Computed values

Crystal & Case & Method & Remark & Result \\
\hline
anatase polymorph of TiO$_{2}$ doped substitutionally with 1 Y (for Ti) and interstitially with 1 Li per 16 formula units & most stable arrangement identified, P1 cell fully relaxed at 0 GPa & r²SCAN+rVV10 & not checked against measurements & O-projected weight of the valence band edge 0.96; Ti contribution to the conduction band minimum 0.96 \\
(Na, F) co-substituted perovskite SrZrO$_{3}$ (1 Na on Sr sites and 1 F on O sites per 8 formula units) & lowest-energy configuration found, zero stress, space group Pm & r²SCAN+rVV10 & not checked against measurements & O-projected weight of the valence band edge 0.95; Zr contribution to the conduction band minimum 0.85; Sr contribution to the conduction band minimum 0.08; O contribution to the conduction band minimum 0.07 \\
(Nd, Al) co-substituted perovskite BaTiO$_{3}$ (2 Nd on Ba sites and 2 Al on Ti sites per 8 formula units) & Cm (No. 8), one SQS, σ$_{ij}$ = 0 & r²SCAN+rVV10 & not checked against measurements; 4f levels left out & O-projected weight of the valence band edge 0.98; Ti contribution to the conduction band minimum 0.93; O contribution to the conduction band minimum 0.06 \\
BaTiO$_{3}$ perovskite, 1 Ba replaced by K and 1 Ti replaced by Nb, 8 formula units & Cm (No. 8), one SQS, σ$_{ij}$ = 0 & r²SCAN+rVV10 & not checked against measurements & O-projected weight of the valence band edge 0.99; Ti contribution to the conduction band minimum 0.68; Nb contribution to the conduction band minimum 0.21; O contribution to the conduction band minimum 0.09 \\